DFT results

a-InGaZnO$_{4}$ (cooling rate 270 K/ps), O atom (bonded to 2 Ga and 2 Zn at 1.88 to 2.43 Å), quenched sample no. 4, free of defects | r²SCAN (remark: such values missed their lab check; a learned potential made the glass) | quadrupole coupling C_Q of ¹⁷O 4.57 MHz | field-gradient asymmetry η 0.82